Computed values

| compound | symmetry | case | functional | remark | result |
|---|---|---|---|---|---|
| Cu3SbTe4 | Pmn2_1 | Mo substitutional on Sb, 1/4 substitution | LDA | - | electronic DOS in a window of about ±0.4 eV centered on the Fermi energy 0.420 states/eV per atom |
| EuTa2O6 | P4/mmm | neutral O vacancy (6-fold site), 36-atom cell | HSE06 | - | electronic DOS in a window of about ±0.4 eV centered on the Fermi energy 0.096 states/eV per atom; spin polarization near EF 2.92 %; net μ_spin per cell 26.74 μ_B; highest spin magnetic moment among all atomic sites 6.832 μ_B |
| BaPtAl6 | P4/mmm | neutral Pt on the Al site (5-fold site), 32-atom supercell | r2SCAN | - | electronic DOS in a window of about ±0.4 eV centered on the Fermi energy 0.334 states/eV per atom |
| BaNb7O9 | P4/mmm | vanadium substitutional on Nb (site 3 of 3), 1/14 substitution | HSE06 | - | electronic DOS in a window of about ±0.4 eV centered on the Fermi energy 0.165 states/eV per atom |
| Zr8CN2 | C2/m | - | r2SCAN+D3(BJ) | - | electronic DOS in a window of about ±0.4 eV centered on the Fermi energy 0.598 states/eV per atom |
| SrZn3Sb3 | R-3 | - | r2SCAN | doubtful | electronic DOS in a window of about ±0.4 eV centered on the Fermi energy 0.371 states/eV per atom |
| Fe2IrCo2NiGa2 | P-4m2 | - | PBEsol | - | electronic DOS in a window of about ±0.4 eV centered on the Fermi energy 0.691 states/eV per atom; spin polarization near EF -43.03 %; highest spin magnetic moment among all atomic sites 2.802 μ_B |
| Nb4InSiC2 | P-6m2 | neutral Si vacancy, 32-atom supercell | r2SCAN | - | electronic DOS in a window of about ±0.4 eV centered on the Fermi energy 0.449 states/eV per atom |